Simulation summary

We ran PBEsol on HSE06 geometries on a substitutional chromium impurity at the zirconium site in m-ZrO$_2$ (charge 0, spin 1, about C1 symmetry, nucleus: Zr with 7 O at 2.04 to 2.28 Å, 3.1 Å from the atom with the most spin) (remark: not checked against measurements) and found that its ⁹¹Zr quadrupole coupling constant C$_Q$ is -25.4 MHz.

When the reaction O-Ge(OMe)3* + H2O → O-Ge(OH)(OMe)2* + MeOH (co-reactant's ligand exchange; following O-H* + Ge(OMe)4 → O-Ge(OMe)3* + MeOH; the grafted Ge is bonded to one O of the surface) on low-cristobalite SiO$_2$(101) carrying 4.9 single (Q³) SiOH groups per 100 Å² (1.63 nm² cell) is calculated with HSE06-D3(BJ)//r²SCAN+rVV10 with a ωB97M-V cluster correction (remark: r2SCAN+rVV10 missed its lab check on barriers; a higher saddle may lie on the way), the E$_a$ as the largest rise from a minimum to a saddle point is 0.96 eV, the transition state energy E$_{TS}$ referenced to the non-interacting reactants is 0.21 eV, the back-reaction barrier, largest climb from a minimum to a saddle point is 0.81 eV and the effective activation barrier E$_{eff}$ (maximum height of any state above any preceding state, desorption included) is 0.96 eV.

We ran r2SCAN on a Ga atom (bonded to 5 O; 3.39 Å from the defect) at interstitial H (charge +1; as a hydroxyl; nearest metals Ga at 2.3 Å, In at 2.8 Å, Ga at 3.0 Å, Zn at 3.1 Å and Ga at 3.2 Å) in amorphous In-Ga-Zn oxide (In:Ga:Zn = 1:4:1) (remark: such values missed their lab check; a learned potential made the glass; includes a lasting rearrangement of the glass) and found that its nuclear quadrupole coupling constant C_Q of ⁷¹Ga is -8.5 MHz and its quadrupolar asymmetry parameter η$_Q$ is 0.51.

We ran r2SCAN on an O atom (bonded to 1 In, 1 Ga and 2 Zn; 2.75 Å from the defect) at an O vacancy holding one H (charge -1; as H on metal; the missing O was bonded to 1 In, 2 Ga and 1 Zn; nearest metals Ga at 1.8 Å, In at 1.9 Å, Ga at 2.3 Å, Zn at 2.3 Å and Ga at 3.5 Å) in amorphous InGaZnO_x (In/Ga/Zn molar ratio 3/2/1) (remark: not checked against measurements; a learned potential made the glass; metals trap two of the electrons, and in HSE06 such forms are almost never as stable as charge +1; without the cell's charged background, about 0.2 eV higher per unit of positive charge; with the core hole its sign may differ) and found that its initial-state O 1s core-level binding energy shift relative to the O average in the defect-free film is 0.39 eV and its initial-state chemical shift of the O 1s XPS binding energy from the same atom's defect-free value is -0.17 eV.

We ran r²SCAN+rVV10 on the reaction Si-CH3 + CH3OH → Si-OCH3 + CH4 of one molecule with one Si-CH3 bond in hydrogenated amorphous silicon carbide (SiC:H) with 42% H (modelled as Si40C44H60) (at one 1.86 Å bond picked as typical, with the attacked Si bonded to 4 C, and the leaving C to 3 H and 1 Si at angles of 107°, 113° and 114° to the bond) (remark: barely checked against measurements; the glass is a bond-switching model; probably about 0.2 eV too low, to judge by coupled cluster on molecules) and found that its transition-state energy relative to the gas-phase molecule and pristine glass is 2.80 eV and its barrier height from the molecule's lowest-energy configuration adjacent to the bond is 2.56 eV.

We ran rev-vdW-DF2 on the band of the in-plane vibration of H bonded to three Mo (mixed with the up-and-down vibration of H bonded to three Mo; 2 modes per cell) at the reacting site before the step SiH3* → SiH2* + H* (earlier: SiH4 dissociates at its bond to H) on bare Mo(110) (1.1 nm² cell) (remark: not checked against measurements) and found that its IR intensity per cell with the field normal to the surface is 0.1 km/mol.

When an O atom (bonded to H and O; donating an H bond to O) of intact adsorbed H2O2 on bare, unpassivated (-111) surface of the monoclinic polymorph of HfO$_2$ (coverage 0.76 per nm²) is calculated with HSE06 ΔSCF on r²SCAN+rVV10 geometries (remark: its lab check passed, but had no case like this; at best metastable, as a reacted form is lower; less sure, as electrons probably drifted into a level that the hole pulls down), the O 1s binding energy (referenced to the vacuum level of the adsorbate-free surface, calibrated to one measured line) is 538.29 eV and the ΔE$_B$(O 1s) relative to the substrate line is 2.81 eV.

We ran RPBE ΔSCF on r²SCAN+rVV10 geometries on a C atom (bonded to H and 2 C, and to Si of the surface; one of 2 alike) of intact adsorbed CpH on clean NiSi(010) surface (indexed in Pnma with b as the shortest axis) (coverage 0.89 per nm²) (remark: its lab check passed, but had no case like this; the thin slab distorts; the surface is metastable, as it has a lower form) and found that its C 1s binding energy (referenced to the Fermi level, calibrated to one measured line) is 284.04 eV.

When an O vacancy plus H close to the interface between amorphous Al$_2$O$_3$ and a MoS$_2$ monolayer (1.5 Å into the amorphous Al2O3 from interface 1) is calculated with HSE06+D3(BJ) (remark: one site in one model; includes a wider rearrangement of the stack; a lower structure may be missing; the passivant doesn't stay bonded at the defect; an unsure charge correction; its depth differs with its charge; not checked against measurements), the binding energy (positive if bound) relative to interstitial H 6.5 Å into the amorphous Al2O3 (Fermi level at the VBM of monolayer MoS2) is 0.04 eV and the binding energy (positive if bound) relative to interstitial H 6.5 Å into the amorphous Al2O3 (Fermi level at mid-gap of monolayer MoS2) is 0.04 eV.

When the complex formed by a substitutional scandium impurity at the aluminum site and a substitutional boron impurity at the aluminum site in wurtzite AlN [P6$_3$mc, hexagonal] (in its lowest form at each charge) is calculated with HSE06 (remark: not checked against measurements), the ΔE$_f$ (q = 0) at a hydrostatic volume change ΔV/V$_0$ = -1.5% is -71 meV, the ΔE$_f$ (q = 0) at a hydrostatic volume change ΔV/V$_0$ = +1.5% is 68 meV, the change in defect formation energy at -2% biaxial strain in the (001) plane for charge state 0 is -66 meV, the change in defect formation energy at +2% biaxial strain in the (001) plane for charge state 0 is 16 meV, the change in defect formation energy at -1% strain under uniaxial stress along [100] for charge state 0, most favorable orientation is -20 meV and the change in defect formation energy at +1% strain under uniaxial stress along [100] for charge state 0, most favorable orientation is -12 meV.

We ran harmonic transition-state theory on rev-vdW-DF2 on the reaction Ir(C2H4)2(acac)* → Ir(C2H4)2* + acac* on Ir(211) precovered with 7.7 NH per nm² (1.82 nm² cell, acac: acetylacetonate) (remark: this method missed its lab check on clean surfaces' barriers; the barrier may be far too high, as the path may not begin at the reactant's lowest pose; DFT didn't follow the whole path; may be too fast, as any rise to the separated fragments isn't counted) and found that its log₁₀ of the forward rate constant k$_f$ (s⁻¹) at 200 °C is 0.4, its log₁₀ of the forward rate constant k$_f$ (s⁻¹) at 300 °C is 2.3, its log₁₀ of the forward rate constant k$_f$ (s⁻¹) at 400 °C is 3.6 and its common logarithm of the reaction probability per surface collision from the gas phase at 300 °C, layer blocking not included is -4.0.

We ran PBEsol ΔSCF on r²SCAN+rVV10 geometries on a surface W atom (bonded to 10 W, and to 3 C and N of the adsorbate; level with the adsorbate-free surface's top heavy atom) beside intact adsorbed benzotriazole on clean W(110) (coverage 0.88 per nm²) (remark: its lab check passed, but had no case like this) and found that its W 4f7/2 binding energy (referenced to the Fermi level, calibrated to one measured line) is 31.35 eV and its ΔE$_B$(W 4f7/2) relative to the substrate line is -0.04 eV.

When a free-standing (101) film of 6 cation layers cut from tetragonal (P42/nmc) ZrO2 (indexed on a 3.6 × 3.6 × 5.2 Å cell, bare, doped with 1 La for Zr and 1 F for O per 45 Å² cell, dopants in the second cation layer) is calculated with r²SCAN+rVV10 (remark: this method missed its lab check), the ΔE$_{seg}$ referenced to the film's central layers (negative if exothermic) is -0.344 eV per La.

When an ordered monolayer of the thiol C11H24OS (R-SH → RS* + ½ H2, R = 11-hydroxyundecyl) on bare Pt(111) (5 molecules per nm², 1 per cell) is calculated with rev-vdW-DF2 (remark: this kind of calculation missed its lab check), the height of the monolayer's topmost atom above that of the uncoated surface, excluding hydrogen atoms is 14.9 Å.

When SiC [F-43m, cubic] (in biaxial tension in (110), equal strains in the plane, free along its normal) is calculated with r2SCAN, the strain energy E$_s$ at biaxial strain ε = 12% is 426.4 meV/atom, the strain energy E$_s$ at biaxial strain ε = 14% is 553.0 meV/atom, the strain energy E$_s$ at biaxial strain ε = 16% is 687.0 meV/atom, the strain energy E$_s$ at biaxial strain ε = 18% is 825.1 meV/atom, the strain energy E$_s$ at biaxial strain ε = 20% is 964.5 meV/atom and the strain energy E$_s$ at biaxial strain ε = 22% is 1102.1 meV/atom.

We ran rev-vdW-DF2//r²SCAN+rVV10 on the ligand transfer F* + Si(CH3)3(NMe2) → NMe2* + SiF(CH3)3, which hands NMe2 to a top Sc atom (originally bonded to 5 F) on ScF3(100) at its fivefold site (1.62 nm² cell) (remark: not checked against measurements) and found that its E$_{ads}$ before reaction (negative = bound) is -1.40 eV, its energy of reaction from the isolated reactants to the adsorbed products, without desorption is -0.29 eV and its reaction energy from the separated reactants to the separated products, in the surface's lowest form found is 0.14 eV.

We ran rev-vdW-DF2 on an ordered monolayer of the alkene C13H27N (Si-H* + R-CH=CH2 → Si-CH2CH2R*, R = 11-aminoundecyl) on H/Si(111) (1 ML, on-top sites) (5.21 molecules per nm², 2 per cell) (remark: not checked against measurements) and found that its average reaction energy per adsorbate (uncoated surface and gas as reference, negative = favourable) is -1.80 eV and its reaction energy per unit area relative to the uncoated surface and gas-phase molecules (negative = favorable) is -9.4 eV/nm².

When rock-salt AlN co-doped with 8.33 at.% Mg and 8.33 at.% Sn (cation basis) (stress-free, one quasi-random Al40Mg4Sn4N48 cell) is calculated with LDA (remark: not checked against measurements), the a is 4.089 Å.

When the etch step *PH2 + *PH → *P + PH3(g) (PH3 forming from PH2 and a neighbouring PH; once the site has reacted with 3 HCl) on bare GaP(110) (1.25 nm² cell) is calculated with HSE06-D3(BJ)//r²SCAN+rVV10 (remark: not checked against measurements; the initial surface may have a lower form), the E$_{act}$ is 1.97 eV.

We ran HISS on the complex formed by an interstitial hydrogen atom and substitutional sulfur in diamond (C) (net spin 0 μB at charge +1 and 1 μB at charge 0) (remark: such values missed their lab check) and found that its 0 K emission peak width (FWHM) for capture of a CBM electron by the +1 charge state is 0.34 eV and its emission bandwidth at 0 K for hole capture by a center of charge 0 is 0.48 eV.

When TaSi$_2$ [P6$_2$22, hexagonal] (C40 structure, in shear on (0001) along [01-10], other stresses relaxed) is calculated with RPBE, the Cauchy shear stress τ under 1.4% shear deformation is 1.86 GPa, the Cauchy shear stress τ under 3.5% shear deformation is 4.62 GPa, the Cauchy shear stress τ under 7% shear deformation is 9.05 GPa, the Cauchy shear stress τ under 10.5% shear deformation is 13.1 GPa, the Cauchy shear stress τ under 14% shear deformation is 16.4 GPa and the Cauchy shear stress τ under 17.5% shear deformation is 18.7 GPa.

We ran ωB97M-V/C-PCM//B3LYP-D4 on the NH$_3$-promoted aqueous-phase hydrolysis of the Si-Ge linkage in the SiH(GeH$_3$)$_2$-GeH$_3$ cluster representing SiGe (3 further explicit waters, etchant at 1 mol/L, direct path with no adduct) (remark: this method missed its lab check; ωB97M-V's barriers for Ge and SiGe are far above those from measured etch rates) and found that its Gibbs free energy barrier at 25 °C (largest rise from the reactants or any preceding minimum) is 86.1 kJ/mol and its log10 of the reaction rate per bond in 1/s from the Eyring equation at 25 °C with 1 M etchant is -2.3.

When the gas-phase dissociative electron attachment e⁻ + AsH2(hmds) → AsH(hmds) + H⁻ (hmds: bis(trimethylsilyl)amido) is calculated with B2GP-PLYP-D3(BJ)//ωB97X-D3(BJ) (remark: not checked against measurements), the reaction threshold energy from thermochemistry at 0 K is 2.25 eV.

We ran r2SCAN on CdS [P63mc] (wurtzite structure, in shear on (10-10) along [-12-10], other stresses relaxed) and found that its Cauchy shear stress τ under 21% shear deformation is 2.51 GPa, its Cauchy shear stress τ under 24.5% shear deformation is 2.63 GPa, its Cauchy shear stress τ under 26.3% shear deformation is 2.64 GPa, its Cauchy shear stress τ under 28% shear deformation is 2.63 GPa, its Cauchy shear stress τ under 29.8% shear deformation is 2.57 GPa and its Cauchy shear stress τ under 31.5% shear deformation is 2.47 GPa.

We ran r²SCAN+rVV10 on the reaction Si-O + HCl → Si-Cl + H-O of one molecule with one Si-O bond in amorphous SiOₓ with x = 1.75 (modelled as Si40O70) (at one 1.63 Å bond picked as typical, with the attacked Si bonded to 4 O, and the leaving O to 2 Si at an angle of 137° to the bond) (remark: the glass is a bond-switching model; rough, as the saddle's unstable mode wasn't resolved) and found that its change in zero-point energy from the isolated gas molecule and empty glass to the transition state is 0.09 eV.

We ran r²SCAN on HSE06 geometries on the complex formed by a substitutional yttrium impurity at the hafnium site and a substitutional fluorine impurity at the oxygen site in HfZrO$_4$ [Pc, monoclinic] (polar orthorhombic phase, Hf and Zr in alternate (001) planes, charge +1, spin 1/2, on the O site with 2 Hf and 1 Zr at a mean 2.11 Å, about C1 symmetry, nucleus: Zr with 7 O at 2.09 to 2.26 Å, 2.12 Å from the atom with the most spin) (remark: a lower, rearranged state exists) and found that its ∫(ρ↑ − ρ↓) dV over the atom's Voronoi cell is -0.010 electrons.

When the reaction Ga(CH3)3(g) → Ga(CH3)2* + CH3* (dissociative adsorption; Ga(CH3)2 goes to the Ge rest atom and CH3 to the Ge adatom) at an adatom and the nearest rest atom (bare Ge and bare Ge) on 2×2 adatom structure of clean Ge(111) (1.66 nm² cell) is calculated with r²SCAN+rVV10, the Ga–Ge distance for the bond formed in the reaction, in the product is 2.44 Å and the C–Ge distance for the bond formed in the reaction, in the product is 1.98 Å.

When a substitutional palladium impurity at the yttrium site in YAG (Y$_3$Al$_5$O$_{12}$) [Ia-3d, cubic] is calculated with r²SCAN with HSE06 band edges (remark: less sure for a partly filled d or f shell; the carriers may be the host's own; a charge may not be stable; the host's gap may be too narrow), the E(2+/+) - E$_{VBM}$ is 0.59 eV and the E$_{CBM}$ - E(2+/+) is 5.66 eV.

When a substitutional carbon impurity at the zinc site in MgZnSe$_2$ [P-4m2, tetragonal] (an ordered alloy) is calculated with r²SCAN+rVV10 with HSE06 band edges (remark: such peaks were too low in GaN), the luminescence peak if a centre of charge +1 captures an electron radiatively is 0.73 eV.

We ran HSE06 ΔSCF on r²SCAN geometries on an O atom (neighbours In at 2.13 Å (which has 4 O), In at 2.16 Å (6 O), In at 2.19 Å (5 O); 2.75 Å from the defect) at interstitial H (charge -1; as H on metal; nearest metals In at 1.8 Å, In at 2.0 Å, In at 3.1 Å, In at 3.2 Å and In at 3.2 Å) in In$_2$O$_3$ (amorphous) (remark: not checked against measurements; a learned potential made the glass; usually not the lowest form at this charge; without the cell's charged background, about 0.2 eV higher per unit of positive charge) and found that its XPS chemical shift ΔE$_b$ of the O 1s level relative to its mean in the defect-free film is -0.74 eV.

When an O atom (bonded to H and C, and to Ti of the surface; donating an H bond to F) of intact adsorbed EtOH on fluorinated anatase TiO$_2$(101) slab with F densities of 5.2 nm⁻² (terminal) and 5.2 nm⁻² (bridging) (coverage 0.86 per nm²) is calculated with r²SCAN+rVV10, the d_O-H is 0.98 Å, the d_O-C is 1.46 Å, the interatomic distance of the O-Ti bond (adsorbate to substrate) is 2.16 Å, the H···F distance of the donated hydrogen bond is 1.77 Å and the height relative to the topmost heavy atom of the surface before adsorption is 0.1 Å.

We ran TASK on C on N's site with added H near the interface of pseudomorphic Al0.25Ga0.75N on GaN(0001) (4.2 Å into the GaN from interface 1, the Ga face, (0001), of GaN against Al0.25Ga0.75N) (remark: one site in one model; shallow levels aren't counted) and found that its sole stable charge state within the GaN band gap is 0.00 e.